Computed values

With r²SCAN+rVV10, we obtain for KLiPbCl4 in P21/m a m*_DOS (electrons) of 2.7 mₑ, a N_c at 300 K of 1.1e+20 cm^-3, an E_CB2 − E_CB1 of 0.02 eV, a m_h* of 2.4 mₑ, a density of states effective mass of holes of 3.7 mₑ and an effective density of states at the valence band edge at 300 K of 1.8e+20 cm^-3.
With r2SCAN meta-GGA, we obtain for Mg2Ir2Zn in No. 71 (remark: metallic, and in good metals electrons carry most of the heat) a Pugh's ratio B/G of 2.84, a longitudinal wave speed c_L of 4.31 km/s, a transverse wave speed c_T of 2.11 km/s, an average elastic wave velocity v_m of 2.37 km/s, a Debye temperature θ_D of 275 K and a κ_ph,min of 0.72 W m-1 K-1.
With r2SCAN meta-GGA, we obtain for TlAgCd2F8 in Pmmm a L* (CIELAB colour) of 32, a CIELAB a* (+ red, − green) of 1, a b* value of -3 and a chroma C* of 3.
Calculations on Ag2OsBr6 in No. 148 with r²SCAN+rVV10 shifted to the HSE06 gap yield a calculated absorption onset energy minus bandgap of 0.02 eV, a lowest photon energy with direct absorption coefficient α_dir ≥ 10 μm⁻¹ of 1.28 eV, a direct optical absorption coefficient α at λ = 589 nm of 31 per μm and an ideal solar conversion efficiency of a 0.5 micron thick PV cell without phonon-assisted absorption of 32.8 %.